Computed values

HISS run on monoclinic ZrO₂, Cu_Zr, overall spin moment 2 μB when the defect charge is +1, 1 μB when it is 0 (remark: the same atoms are lower as another defect) finished: mass-weighted displacement ΔQ between the charge states (+1/0) = 2.81 amu^½ Å, largest displacement of an atom between the charge states (+1/0) = 0.19 Å
HSE06 on r2SCAN geometries run on amorphous In-Ga oxide (In:Ga = 3:1), In atom (neighbours O at 2.09, 2.14, 2.21, 2.24 and 2.28 Å; H at 1.84 Å; nearest metal Ga at 3.09 Å; 1.84 Å from the defect) at an O vacancy holding two H (charge 0; as two H on metals; the missing O was bonded to 3 In and 1 Ga; nearest metals In at 2.1 Å, Ga at 2.2 Å, In at 2.3 Å, In at 2.4 Å and In at 3.3 Å) (remark: such values missed their lab check, which had only other elements; a learned potential made the glass) finished: quadrupole coupling C_Q of ¹¹⁵In = -145 MHz, field-gradient asymmetry η = 0.36
PBEsol run on a 4-atom Mn cluster on β-Si3N4(10-10) with 4.5 NH2 and 4.5 NH per nm², unreacted with the surface (remark: the same calculation in r2SCAN+rVV10 missed its lab check; may include a change of the surface itself; its magnetic state differs between methods; the flat form isn't level) finished: energy of the heaped or upright form less the flat-lying form = -0.29 eV
r2SCAN run on Ta at the Σ11 (332)[1-10] symmetric tilt grain boundary in fcc Cu, substituting for Cu, 3.34 solute atoms per nm² finished: shortest Ta-Ta distance = 2.53 Å, shortest Ta-Cu distance = 2.67 Å, Bader charge of the Ta solute = 0.84 e, expansion normal to the boundary, relative to the clean one = 0.12 Å
RPBE on rescaled r2SCAN geometries run on hexagonal Ti₅Si₃ [P6₃/mcm], one F atom captured by the Si monovacancy, Si vacancy creation plus F insertion beside 3 Ti, chemical potentials set by F₂ gas and pure silicon (remark: not checked against measurements) finished: solution energy (without zero-point energy) = 0.06 eV, solution energy (with zero-point energy from r2SCAN) = 0.08 eV
DD-PBE0 on HSE06 geometries run on alpha-Al₂O₃ [R-3c], Hg_Al, charge 0, spin 1/2, about C1 symmetry, nucleus: Al with 6 O at 1.84 to 1.97 Å, 1.89 Å from the atom with the most spin (remark: the isotropic part lacks core polarization) finished: isotropic ²⁷Al hyperfine coupling a = -7.54 MHz, axial ²⁷Al hyperfine coupling b (A∥ = a + 2b) = 0.36 MHz
r2SCAN+rVV10 run on cubic ZnTe, Agᵢ (remark: the guest may have taken a host atom's site) finished: distance from the Ag atom to its nearest neighbour, Zn (charge -1) = 2.66 Å
r2SCAN run on interstitial H near SiO₂ on polar GaN faces, 1.5 Å into the amorphous SiO2 from interface 1, the Ga face, (0001), of GaN against SiO2, bonded to 1 O at charge +1, bonded to 1 Ga at charge -1 (remark: one site in one model; a metastable level in HSE06; the H stays a proton, with its electrons on the stack's own atoms; the same calculation in HSE06 missed its lab check) finished: transition level above valence band of GaN (+1/0) = 2.28 eV, transition level above valence band of GaN (0/-1) = 1.48 eV
LAK on r2SCAN geometries run on non-crystalline InGaZnO₄, In atom (neighbours O at 2.06, 2.18, 2.20, 2.21, 2.27 and 2.32 Å; nearest metal Ga at 3.08 Å; 6.27 Å from the defect) at an O vacancy holding one H (charge 0; as H on metal; the missing O was bonded to 3 In and 1 Zn; nearest metals Zn at 1.8 Å, In at 2.2 Å, In at 2.4 Å, In at 2.4 Å and Ga at 3.7 Å) (remark: a learned potential made the glass; it may ionize in a larger cell; this form is never the stable one in HSE06) finished: net s spin on the atom (in its PAW sphere) = 0.004 electrons, net p spin on the atom (in its PAW sphere) = 0.002 electrons, net d spin on the atom (in its PAW sphere) = 0.001 electrons
DD-r2SCAN + one-dimensional multiphonon theory with HSE06 coupling run on bixbyite In₂O₃ [Ia-3], Zn_In-V_In pair, In sites: CN = 6 to O, d_avg = 2.18 Å, and CN = 6 to O, d_avg = 2.19 Å, M = 3 μB (q = +1), 2 μB (q = 0) (remark: the same atoms are lower as another defect; the spin is unsure; the carrier changes its orbital on the way; from an extrapolated curve; other routes probably dominate; depends on where the coupling is taken; such values missed their lab check badly, and real capture can be far faster) finished: direct multiphonon capture cross-section at 300 K (electron capture at charge +1) = 5.9e-17 cm²
r2SCAN run on non-crystalline In-Zn oxide of metal composition In:Zn = 1:1, Zn atom (bonded to 4 O; 3.82 Å from the defect) at interstitial H (charge +1; as a hydroxyl; nearest metals In at 2.4 Å, Zn at 2.4 Å, In at 2.7 Å, Zn at 2.7 Å and In at 2.7 Å) (remark: not checked against measurements; a learned potential made the glass; without the cell's charged background, about 0.2 eV higher per unit of positive charge; with the core hole its sign may differ) finished: initial-state Zn 1s binding-energy shift (relative to its element's mean in the defect-free film) = -0.07 eV, initial-state Zn 1s binding-energy shift (relative to the same atom without the defect) = 0.16 eV
r2SCAN with half a core hole run on non-crystalline Ga-Zn oxide of metal composition Ga:Zn = 1:1, O atom (of a hydroxyl; neighbours Zn at 2.04 Å (which has 4 O), Zn at 2.08 Å (4 O), Zn at 2.15 Å (4 O); H at 0.983 Å; 0.98 Å from the defect) at interstitial H (charge +1; as a hydroxyl; nearest metals Zn at 2.4 Å, Zn at 2.5 Å, Zn at 2.5 Å, Ga at 3.0 Å and Zn at 3.0 Å) (remark: such values missed their lab check; a learned potential made the glass) finished: shift of the onset of the O K-edge absorption (relative to the same atom without the defect) = 2.22 eV, shift of the centroid of the O K-edge absorption (relative to the same atom without the defect) = 1.07 eV
r2SCAN run on arsenic vacancy near the interface of (110)-oriented In₀.₅Ga₀.₅As with Al₂O₃, In₀.₅Ga₀.₅As side of interface 2 (lower (110) face, against Al₂O₃), 9.1 Å deep, coordinated by 2 Ga + 2 In (remark: one site in one model; one charge is only metastable; the same calculation in HSE06 missed its lab check) finished: transition level above valence band of In0.5Ga0.5As (-1/-2) = 0.91 eV
LAK on r2SCAN geometries run on a-InGaZnO (In:Ga:Zn = 1:4:1), O atom (bonded to 2 Ga and 2 Zn; 2.59 Å from the defect) at an O vacancy holding one H (charge -1; as H on metal; the missing O was bonded to 2 Ga and 1 Zn; nearest metals Ga at 1.5 Å, Ga at 1.5 Å, Zn at 2.1 Å, Zn at 3.5 Å and Zn at 3.6 Å) (remark: such values missed their lab check; a learned potential made the glass; metals trap two of the electrons, and in HSE06 such forms are almost never as stable as charge +1; the sign means little, as η is near 1) finished: quadrupole coupling C_Q of ¹⁷O = -3.05 MHz
LAK with a full core hole on r2SCAN geometries run on non-crystalline In-Zn oxide of metal composition In:Zn = 2:1, O atom (neighbours Zn at 1.91 Å (which has 5 O), Zn at 1.92 Å (4 O), In at 2.24 Å (4 O); 3.1 Å from the defect) at an O vacancy (charge 0; the missing O was bonded to 3 In; nearest metals In at 1.3 Å, In at 1.7 Å, In at 3.4 Å, Zn at 3.5 Å and In at 3.5 Å), broadening = 1 eV, energy calibrated to expt. ZnO peak (remark: such values missed their lab check; a learned potential made the glass; the structure isn't a minimum in HSE06; it may ionize in a larger cell; includes a lasting rearrangement of the glass) finished: onset of the O K-edge absorption (where the cross-section reaches 0.25 Mb) = 530.98 eV, centroid of the O K-edge absorption (over 528 to 548 eV) = 538.26 eV, peak energy of the O K-edge absorption (1st of 3 peaks) = 532.6 eV, peak energy of the O K-edge absorption (2nd of 3 peaks) = 534.2 eV, peak energy of the O K-edge absorption (3rd of 3 peaks) = 539.6 eV
r2SCAN ΔSCF on HSE06 geometries run on Si₃N₄ on the polar planes of Al₀.₂₅Ga₀.₇₅N, Si atom (bonded to 3 N at 1.71 to 1.79 Å and 1 Se at 2.27 Å; bonded to the added Se; 2.1 Å into the amorphous Si3N4 from the interface at the metal face (0001) of Al0.25Ga0.75N) at an N dangling bond (backed by two Si and one Al) with Se in place of the N (charge 0; 1.4 Å into the amorphous Si3N4 from the interface at the metal face (0001) of Al0.25Ga0.75N) in a stack (remark: atoms' shifts narrowly missed their lab check; one small model of the interface; the frozen core made Si's shifts 12% too large in test molecules) finished: core-level Si 2p binding-energy shift (relative to the same atom without the defect) = -0.39 eV